DFT results

Crystal	Space group	Case	Functional	Remark	Relative enthalpy ΔH (vs. fluorite phase) [meV/atom]
t-hafnia	-	P = 9 GPa	r2SCAN	-	-19.60
calcium fluoride	P42/mnm	P = 2.5 GPa	PBEsol	-	102.5
baddeleyite-type titania	-	P = 6 GPa	PBEsol	doubtful: it includes the strain energy of another functional's geometry	-210.5